## Ir₉Nb₂Ti (#164)
MS1 results
calculated E_gap: 0.00 eV

## CGeMo₂ (#160)
HSE results
remark: doubtful: it includes the strain energy of another functional's geometry
formation energy per atom: -0.02 eV atom⁻¹

## Mg₄SeTe₃ (#65)
GAM results
calculated lowest direct bandgap: 0.299 eV

## BaSbSi (P-6m2), on the lattice of BaGeSi
HSE results
DOS within ~0.2 eV of EF: 0.482 states/eV per atom

## Br₂Cd₂Cl₄KRb (#139)
LDA results
atomic volume: 28.3 Å3/atom

## GaInO₆Sc₂ (#164), -3% uniaxial strain along [0001], other dimensions held
RS-DDH results
calculated E_gap: 4.25 eV

## BrCsO₆Pd (#149)
LDA results
min. optical phonon freq. at Γ (imag. as negative): 59.67 cm-1
average high-frequency dielectric constant: 5.045
directionally averaged long-wavelength refractive index: 2.246

## BrHSTl₂ (#11), +2% uniaxial strain along [100], other dimensions held
r²SCAN results
min. optical phonon freq. at Γ (imag. as negative): 22.29 cm-1
average high-frequency dielectric constant: 5.480
directionally averaged long-wavelength refractive index: 2.341

## Sc₃Zr (#25)
PET-OMAD-S (machine-learned potential) results
bulk modulus K: 58 GPa

## CuMoNbTi (#216)
HSE results
remark: without LO-TO splitting
highest-frequency Γ mode without LO–TO splitting: 239 cm-1

## Sr2Ir2InSi (P4mm)
rev-vdW-DF2 results
formation energy per atom: -0.45 eV atom⁻¹

## Hf2SnSSe5 (P3m1), +1.6% uniaxial strain along [11-20]
vdW-DF2 results
atomic volume: 28.4 Å3/atom